r2SCAN run on Sc6Ir2In [Immm] finished: ε″ (interband, 3 eV) = 12, ε″ (interband, 5 eV) = 8.4
r2SCAN run on GaHf4S8 [R-3m] finished: ε″ (interband, 0.5 eV) = 2.7, ε″ (interband, 0.75 eV) = 0.40, ε″ (interband, 1 eV) = 0.10, ε″ (interband, 1.25 eV) = 0.30, ε″ (interband, 1.5 eV) = 0.55, ε″ (interband, 2 eV) = 1.1
r2SCAN run on YSc2HfP4 [P2/m] finished: ε″ (interband, 0.5 eV) = 2.2, ε″ (interband, 0.75 eV) = 2.8, ε″ (interband, 1 eV) = 4.6, ε″ (interband, 1.25 eV) = 7.5, ε″ (interband, 1.5 eV) = 8.0, ε″ (interband, 2 eV) = 8.9
r2SCAN run on Y3SiS2 [P-3m1] finished: ε″ (interband, 0.5 eV) = 6.9, ε″ (interband, 0.75 eV) = 10, ε″ (interband, 1 eV) = 9.2, ε″ (interband, 1.25 eV) = 7.7, ε″ (interband, 1.5 eV) = 7.8, ε″ (interband, 2 eV) = 9.1